DFT results

mBEEF run on AgBiO2 (space group #166) finished: volume = 18.5 Å³ per atom
PBEsol+D3 run on Ga2SiSe (space group #122), -0.5% biaxial strain in the (100) plane finished: volume = 22.9 Å³ per atom
DFT-LDA run on SbS2 (space group #5) finished: volume = 21.9 Å³ per atom
PET-MAD-S 1.6 (machine-learned potential) run on SnSi2 (space group Imm2) finished: volume = 24.7 Å³ per atom
MACE-MPA-0 (machine-learned potential) run on WPtCu (space group I4mm) finished: volume = 14.4 Å³ per atom
r²SCAN+D3(BJ) run on BaN6 (space group #70) finished: volume = 17.0 Å³ per atom
HSE06 hybrid DFT run on Cd3HgS4 (space group R3m) finished: volume = 25.6 Å³ per atom
HSE06 hybrid DFT run on EuIn2O4I (space group #123) finished: volume = 17.6 Å³ per atom
r2SCAN meta-GGA run on CdScS2 (space group #166) finished: volume = 20.2 Å³ per atom
HSE03+SOC run on Hf2ZrTi3N6 (space group C2/m), -0.8% uniaxial strain along [100] finished: volume = 10.5 Å³ per atom
AM05 run on MgScCuSn (space group F-43m) finished: volume = 18.8 Å³ per atom
PET-OMAD-S (machine-learned potential) run on La6Cu3Ni (space group #38), +1% uniaxial strain along [010] finished: volume = 24.4 Å³ per atom
r²SCAN+SOC run on La4Hg3Ga (space group #166) finished: volume = 28.9 Å³ per atom
r2SCAN meta-GGA run on LaPtGe3 (space group #107), -1.5% uniaxial strain along [001] finished: volume = 20.2 Å³ per atom
MACE-MPA-0 (machine-learned potential) run on Ag2GaO4 (space group I41/a) finished: volume = 11.9 Å³ per atom
DFT (PBEsol) run on ZrAg5 (space group #65) finished: volume = 17.6 Å³ per atom
r2SCAN meta-GGA run on In4PAsBi2 (space group P-42m) finished: volume = 32.4 Å³ per atom
DFT (PBEsol) run on Ca6PtAg (space group #38), +2.25% uniaxial strain along [010] finished: volume = 31.1 Å³ per atom
DFT-LDA run on Cd2Al2S2Se3 (space group #164) finished: volume = 22.5 Å³ per atom
r2SCAN meta-GGA run on InB3N4 (space group #215) finished: volume = 8.1 Å³ per atom
r²SCAN+rVV10 run on SrLa2SnO6 (space group #146) finished: volume = 15.5 Å³ per atom
MS-B86bl run on ZnAl5 (space group #2) finished: volume = 16.2 Å³ per atom
SCAN run on LaY2Cu (space group #123) finished: volume = 27.9 Å³ per atom
PET-MAD-S 1.6+D3(BJ) (machine-learned potential) run on BaSe2S (space group #9) (remark: doubtful: it relaxed to a cell whose proportions differ from the given one's by over 8%) finished: volume = 32.6 Å³ per atom
r2SCAN meta-GGA run on Ga2Te5 (space group I4/m), +2.4% biaxial strain in the (001) plane finished: volume = 34.1 Å³ per atom
r2SCAN meta-GGA run on BiGaO3 (space group #8), at 9 GPa finished: volume = 11.9 Å³ per atom
r2SCAN meta-GGA run on SrSn5Te6 (space group #12) finished: volume = 33.5 Å³ per atom
r2SCAN meta-GGA run on GaSb (space group #166), +2% uniaxial strain along [0001] finished: volume = 29.4 Å³ per atom
PET-MAD-S 1.6 (machine-learned potential) run on BaAg2InSn (space group #119) finished: volume = 27.3 Å³ per atom
HSE06 hybrid DFT run on ScMoN3 (space group Ama2) finished: volume = 13.0 Å³ per atom
HSE06 hybrid DFT run on ordered Cd0.5Zn0.5Te (space group #25), -1% biaxial strain in the (001) plane finished: volume = 31.8 Å³ per atom
PET-OMat-S (machine-learned potential) run on Ti2Pt2GaSb (space group #122) finished: volume = 19.1 Å³ per atom